{"compound": "quartz (SiO2)", "space_group": "P3_221, #154", "system": "Re at the Si position, charge -1, spin 2, about C2 symmetry, nucleus: Si with 4 O at 1.58 to 1.63 Å, 3.18 Å from the atom with the most spin, mean of 2 alike", "method": "PBEsol on HSE06 geometries", "remark": "the ground state is unsure; the isotropic part lacks core polarization", "²⁹Si isotropic hyperfine coupling constant [MHz]": -8.35, "²⁹Si dipolar hyperfine coupling T (A∥ = a_iso + 2T) [MHz]": -0.73}
{"compound": "Si2N2O", "space_group": "Cmc21", "system": "vacancy of O next to a vacancy of Si, charge -1, spin 1/2, about C1 symmetry, nucleus: Si with 1 O at 1.63 Å and 3 N at 1.69 to 1.76 Å, 1.69 Å from the atom with the most spin", "method": "PBEsol on HSE06 geometries", "remark": "the isotropic part lacks core polarization", "²⁹Si isotropic hyperfine coupling constant [MHz]": 23.6, "²⁹Si dipolar hyperfine coupling T (A∥ = a_iso + 2T) [MHz]": -1.98}
{"compound": "4H-SiC", "system": "O-P pair (O_C–P_Si), 4H polytype, charge +2, spin 1/2, on the hexagonal site of C and the quasi-cubic site of Si, about Cs symmetry, nucleus: Si with 4 C at 1.86 to 1.91 Å, 2.9 Å from the atom with the most spin, mean of 2 alike", "method": "DD-PBE0 on HSE06 geometries", "remark": "the isotropic part lacks core polarization", "²⁹Si isotropic hyperfine coupling constant [MHz]": -38.4, "²⁹Si dipolar hyperfine coupling T (A∥ = a_iso + 2T) [MHz]": -4.15}
{"compound": "diamond cubic Si", "space_group": "Fd-3m, #227", "system": "substitutional Pd atom, charge -1, spin 1/2, about C1 symmetry, nucleus: Si with 4 Si at 2.34 to 2.36 Å, 3.85 Å from the atom with the most spin", "method": "r²SCAN on HSE06 geometries", "remark": "not the lowest state that a search found; the ground state is unsure; rough, as it's sensitive to the k-mesh; the isotropic part lacks core polarization", "²⁹Si isotropic hyperfine coupling constant [MHz]": -25.7, "²⁹Si dipolar hyperfine coupling T (A∥ = a_iso + 2T) [MHz]": -3.02}
{"compound": "β-Si3N4", "space_group": "P6_3/m, #176", "system": "vacancy on the N sublattice, charge 0, spin 1/2, on the N site with 3 Si at a mean 1.73 Å, about Cs symmetry, nucleus: Si with 3 N at 1.73 to 1.74 Å, with the most spin", "method": "r²SCAN on HSE06 geometries", "remark": "the isotropic part lacks core polarization", "²⁹Si isotropic hyperfine coupling constant [MHz]": -824, "²⁹Si dipolar hyperfine coupling T (A∥ = a_iso + 2T) [MHz]": -49.3}
{"compound": "zincblende SiGe", "system": "vacancy-H pair (V_Si–H_i), an ordered alloy, charge -2, spin 1/2, about Cs symmetry, nucleus: Si with 4 Ge at 2.41 to 2.47 Å, 2.47 Å from the atom with the most spin, mean of 2 alike", "method": "PBEsol on HSE06 geometries", "remark": "the isotropic part lacks core polarization", "²⁹Si isotropic hyperfine coupling constant [MHz]": -38.5, "²⁹Si dipolar hyperfine coupling T (A∥ = a_iso + 2T) [MHz]": -5.83}